Computed values

| Compound | Symmetry | System | Functional | Remark | ΔE_sub [eV] |
|---|---|---|---|---|---|
| MgCd2HgTe4 | I-42m | Al substituting for Hg, 1 in 4 | DFT (LDA) | doubtful: it includes the strain energy of another functional's geometry | 0.29 |
| auricupride (AuCu3) | - | Ca_Au center, 1/8 substitution | DFT (PBEsol) | - | 1.03 |
| C54 RuAl2 | - | Zn_Ru center, 1/8 substitution | r²SCAN+rVV10 | - | 3.79 |
| Ti4NbC3N2 | R-3m, rhombohedral | Cr_Ti center (site 1 of 2), 1/16 substitution | PET-OMat-S (machine-learned potential) | - | 2.55 |
| pyrite-type GeN2 | - | S_N center, 1/16 substitution | mBEEF | doubtful: it includes the strain energy of another functional's geometry | 3.94 |
| TaNbRu4Rh2 | P4/mmm, tetragonal | W_Nb center, 1/4 substitution | DFT (PBEsol) | - | 0.52 |
| Ru4Cu3O12 | Im-3, cubic | S_O center, 1/24 substitution | DFT (LDA) | doubtful: it includes the strain energy of another functional's geometry | 2.89 |
| Ga2AlN3 | Pm, monoclinic | Hg_Al center (site 2 of 2), 1/8 substitution | optB86b-vdW | doubtful: it includes the strain energy of another functional's geometry | 6.99 |